DFT results

- pristine Mo(110), reaction C7H15F3NSi* → CH2* + C6H13F3NSi* at a full inhibitor layer of (dimethylamino)dimethyl(3,3,3-trifluoropropyl)silane (bound by SiMe2(C2H4CF3)(NMe2) → SiC7H15NF3* + ½ H2; 2.0 per nm²), 1.54 nm² of surface per supercell: r2SCAN+rVV10 (remark: the reference surface relaxed to a lower form) qB(reacting Mo, TS) from Bader charge analysis 0.23 e, qB(reacting Si, TS) from Bader charge analysis 2.50 e, qB(reacting C, TS) from Bader charge analysis -1.08 e, qB(reacting N, TS) from Bader charge analysis -1.45 e